Simulation summary

1. bare Rh(111) vs. a-SiO₂ (4.1 OH/nm²), initial uptake of RuO4 with no inhibitor, at 10 Pa precursor: transition-state theory on r²SCAN+rVV10 (no better than guessing on published processes) (remark: this method missed its lab check on sticking probabilities; first steps on ideal surfaces, not a film's selectivity; one patch of a glass that a learned potential made; the limits are for a further step that takes 1 s or no time; the slab has a lower form; this approach missed its lab check on selectivity; uptake on Rh(111) may be too high) lower bound on the orders of magnitude by which uptake is faster on Rh(111) than on SiO₂ at 150 °C 11.3, lower bound on the orders of magnitude by which uptake is faster on Rh(111) than on SiO₂ at 250 °C 10.0, lower bound on the orders of magnitude by which uptake is faster on Rh(111) than on SiO₂ at 350 °C 9.1, maximum log10 ratio of uptake rates, Rh(111) over SiO₂, at 150 °C (upper bound) 23.4, maximum log10 ratio of uptake rates, Rh(111) over SiO₂, at 250 °C (upper bound) 22.0, maximum log10 ratio of uptake rates, Rh(111) over SiO₂, at 350 °C (upper bound) 21.1